Computed values

We ran r²SCAN on CuGa$_{4}$IrSc$_{2}$ (space group Amm2, #38) and found that its bulk modulus is 123 GPa.